r2SCAN+D3(BJ) predicts that a neutral S vacancy defect in 2H-tungsten disulfide (cell size N_atoms = 24) has a mean outward shift of the defect site's first shell of neighbours of -0.042 Å and a largest shift of a host atom of 0.049 Å.
DFT (PBE) gives a neutral O vacancy defect in MnO (manganese(II) oxide) [R-3m, No. 166] (cell size N_atoms = 28) a mean outward shift of the defect site's first shell of neighbours of -0.097 Å and a largest shift of a host atom of 0.099 Å.